Computed values

Task: estimate the r²SCAN+rVV10 with HSE06 band edges result for the zinc gallate (100)/platinum diphosphide (100) interface.
Answer: VBO (ZnGa2O4 relative to PtP2) -3.58 eV and CBO (ZnGa2O4 relative to PtP2) -0.919 eV

Q: What does r²SCAN+rVV10 with HSE06 band edges give for the barium tungstate (001)/Rb2HgO2(001) interface?
A: The VBO (BaWO4 relative to Rb2HgO2) is -2.05 eV and the CBO (BaWO4 relative to Rb2HgO2) is 0.776 eV.